[SevenNet-l3i5+D3(BJ) (machine-learned potential)] rhombohedral InAlO3 (R3c): mean atomic volume = 10 A^3/atom
[rev-vdW-DF2] rhombohedral SnAsSe3 (R-3): formation enthalpy = -0.1 eV per atom